r2SCAN meta-GGA gives GdPtSn (space group Pnma) a shear modulus G of 44.4 GPa, a Young's modulus of 118 GPa, a Poisson's ratio ν of 0.33, a density ρ of 11.7 g/cc, a bulk modulus (K) of 114 GPa and a universal elastic anisotropy (A$_U$) of 0.37.
r2SCAN meta-GGA predicts that Ga$_3$V$_8$ (space group C2/m) has a shear modulus G of 80.7 GPa, a Young's modulus of 204 GPa, a Poisson's ratio ν of 0.26, a density ρ of 6.78 g/cc, a bulk modulus (K) of 142 GPa and a universal elastic anisotropy (A$_U$) of 0.72.
r2SCAN+rVV10 gives AsCdPSn (space group I2$_1$2$_1$2$_1$) a shear modulus G of 28.1 GPa, a Young's modulus of 73.3 GPa, a Poisson's ratio ν of 0.30, a density ρ of 5.27 g/cc, a bulk modulus (K) of 62.3 GPa and a universal elastic anisotropy (A$_U$) of 0.77.
r2SCAN meta-GGA predicts that Ni$_3$Sc$_2$Si (space group R-3m) has a shear modulus G of 86.5 GPa, a Young's modulus of 219 GPa, a Poisson's ratio ν of 0.27, a density ρ of 5.97 g/cc, a bulk modulus (K) of 157 GPa and a universal elastic anisotropy (A$_U$) of 0.24.